DFT results

| Compound | Symmetry | System | Theory | Result |
|---|---|---|---|---|
| LaNiSi | I41md | (110) surface, 5.8 Å film | PBEsol | density of electronic states g(E) within roughly 0.2 eV on either side of the Fermi level 0.802 states/eV per atom |
| As$_2$GaIn$_2$N | #156 | neutral In$_{Ga}$ defect, 24-atom supercell, referenced to the pure elements | PBEsol | formation energy E$_f$ 0.79 eV |
| (1 0 0) MoSi$_6$W$_2$ surface | #12 | 11.7 Å thick film | PBEsol | work function Φ 4.47 eV |
| B$_4$HfSc | #71 | - | WC | density of electronic states g(E) within roughly 0.4 eV on either side of the Fermi level 0.195 states/eV per atom |